Simulation summary

According to r2SCAN+rVV10, polar orthorhombic (Pca21) ZrO2 with Y on 6.25% of the cation sites and Nb on 6.25% of the cation sites ((001) film at -2% biaxial strain, one quasi-random Zr28Y2Nb2O64 cell, uniform polarization reversal through the tetragonal structure) (remark: not checked against measurements) has an energy barrier for polarization reversal of 36.2 meV per formula unit, a reaction energy of polarization switching, E_final − E_initial, without dopant rearrangement of -3.5 meV per formula unit and a switched charge density along c divided by two (P_s) of 60.0 μC/cm². At the r2SCAN level, polar orthorhombic (Pca21) HfO2 with In on 12.5% of the cation sites and Nb on 12.5% of the cation sites (stress-free, one quasi-random Hf24In4Nb4O64 cell, uniform polarization reversal with oxygen crossing the cation planes, through Pbcm) (remark: not checked against measurements) shows an energy barrier for polarization reversal of 158.7 meV per formula unit, a reaction energy of polarization switching, E_final − E_initial, without dopant rearrangement of 3.1 meV per formula unit and a switched charge density along c divided by two (P_s) of 70.2 μC/cm². According to LDA, hexagonal wurtzite Al0.67Sc0.33N having Mg on 6.25% of its cation sites and compensating vacancies on 2.08% of its N sites (stress-free, one quasi-random Al29Sc16Mg3N47 cell, uniform polarization reversal through the layered hexagonal structure) (remark: not checked against measurements) has an energy barrier for polarization reversal of 44.5 meV per formula unit and a reaction energy of polarization switching, E_final − E_initial, without dopant rearrangement of 17.8 meV per formula unit. According to HSE06 on r2SCAN+rVV10 geometries, the polar Pca2₁ phase of ZrO2 with 6.25 cat.% Lu and compensating vacancies on 1.56% of O sites (stress-free, one quasi-random Zr30Lu2O63 cell, lowest unconstrained path found for polarization reversal in 32 formula units) (remark: not checked against measurements) has an energy barrier for polarization reversal of 27.5 meV per formula unit. At the PBEsol level, scandium-doped wurtzite GaN (33.3% of cation sites) ((0001) film at -2% biaxial strain, one quasi-random Ga32Sc16N48 cell, uniform polarization reversal through the layered hexagonal structure) (remark: not checked against measurements) shows an energy barrier for polarization reversal of 425.0 meV per formula unit and a reaction energy of polarization switching, E_final − E_initial, without dopant rearrangement of 0.6 meV per formula unit. According to PBEsol, Ca/V co-substituted wurtzite AlN with cation-site fractions of 16.7% Ca and 8.33% V (stress-free, one quasi-random Al36Ca8V4N48 cell, uniform polarization reversal through the layered hexagonal structure) (remark: not checked against measurements) has an energy barrier for polarization reversal of 181.8 meV per formula unit, a reaction energy of polarization switching, E_final − E_initial, without dopant rearrangement of 18.0 meV per formula unit and a switched charge density along c divided by two (P_s) of 125.3 μC/cm². According to r2SCAN+rVV10, the polar Pca2₁ phase of ZrO2 with 6.25 cat.% Sm and compensating vacancies on 1.56% of O sites (stress-free, one quasi-random Zr30Sm2O63 cell, uniform polarization reversal with oxygen crossing the cation planes, through Pbcm) (remark: not checked against measurements) has an energy barrier for polarization reversal of 127.2 meV per formula unit, a reaction energy of polarization switching, E_final − E_initial, without dopant rearrangement of 3.6 meV per formula unit and a switched charge density along c divided by two (P_s) of 66.1 μC/cm². According to r2SCAN+rVV10, polar orthorhombic (Pca21) ZrO2 with In on 3.12% of the cation sites and Ta on 3.12% of the cation sites (stress-free, one quasi-random Zr30InTaO64 cell, uniform polarization reversal with oxygen crossing the cation planes, through Pbcm) (remark: not checked against measurements) has an energy barrier for polarization reversal of 129.9 meV per formula unit, a reaction energy of polarization switching, E_final − E_initial, without dopant rearrangement of -0.3 meV per formula unit and a switched charge density along c divided by two (P_s) of 66.8 μC/cm². According to LDA, boron-doped wurtzite AlN (4.17% of cation sites) ((0001) film at 0% biaxial strain, one quasi-random Al46B2N48 cell, lowest unconstrained path found for polarization reversal in 48 formula units) (remark: not checked against measurements) has an energy barrier for polarization reversal of 88.7 meV per formula unit. According to LDA, hexagonal wurtzite GaN having Be on 6.25% of its cation sites and compensating vacancies on 2.08% of its N sites (stress-free, one quasi-random Ga45Be3N47 cell, uniform polarization reversal through the layered hexagonal structure) (remark: not checked against measurements) has an energy barrier for polarization reversal of 442.5 meV per formula unit, a reaction energy of polarization switching, E_final − E_initial, without dopant rearrangement of 18.3 meV per formula unit and a switched charge density along c divided by two (P_s) of 135.6 μC/cm². According to r2SCAN+rVV10, polar orthorhombic (Pca21) Hf0.5Zr0.5O2 with Ti on 6.25% of the cation sites ((001) film at -2% biaxial strain, one quasi-random Hf15Zr15Ti2O64 cell, uniform polarization reversal through the tetragonal structure) (remark: not checked against measurements) has an energy barrier for polarization reversal of 66.6 meV per formula unit, a reaction energy of polarization switching, E_final − E_initial, without dopant rearrangement of 2.7 meV per formula unit and a switched charge density along c divided by two (P_s) of 61.5 μC/cm². According to LDA, polar orthorhombic (Pca21) HfO2 with Be on 3.12% of the cation sites and compensating vacancies on 1.56% of the O sites (stress-free, one quasi-random Hf31BeO63 cell, uniform polarization reversal with oxygen crossing the cation planes, through Pbcm) (remark: not checked against measurements) has an energy barrier for polarization reversal of 159.8 meV per formula unit, a reaction energy of polarization switching, E_final − E_initial, without dopant rearrangement of 11.7 meV per formula unit and a switched charge density along c divided by two (P_s) of 69.9 μC/cm².